Simulation summary

rocksalt SrO in Fm-3m, (110)-plane biaxial strain: +2.4%, cell clamped out of plane
functional: WC
calculated E_gap: 3.17 eV
measured: unstrained SrO (Fm-3m): band gap 5.8 eV

Ca2TeI2 in R-3m, in the unit cell of Sr2TeI2
functional: HSE06 hybrid DFT
calculated E_gap: 3.64 eV

SrTlAlTeSe3 in Aem2
functional: HSE06 hybrid DFT
calculated E_gap: 0.93 eV

CoMo3 in Immm
functional: r²SCAN+rVV10
calculated E_gap: 0.00 eV

LaPdAuAg in R3m
functional: HSE06 hybrid DFT
calculated E_gap: 0.00 eV

ordered Cd0.25Zn0.75Se0.75Te0.25 in P3m1, -0.75% [11-20] uniaxial strain
functional: B1WC
calculated E_gap: 0.62 eV

La3CoSn in Pm-3m, -0.8% biaxial strain in the (111) plane
functional: HISS+SOC
calculated E_gap: 0.00 eV

HgPb3Se3Te in R3m, under 2 GPa
functional: mBJ
calculated E_gap: 0.73 eV

SrAg6F8 in R-3, +1.5% [1-100] uniaxial strain
functional: HSE06 hybrid DFT
calculated E_gap: 2.29 eV

Co3NiGa4Ge4 in I-42m
functional: HSE06 hybrid DFT
remark: not the ground state
calculated E_gap: 0.00 eV

Sn5GeSi3C in Cm
functional: DFT (PBEsol)
calculated E_gap: 0.00 eV

ordered IrPTe0.75S0.25 in R3, (0001)-plane biaxial strain: +3%, cell clamped out of plane
functional: DFT-LDA
calculated E_gap: 0.84 eV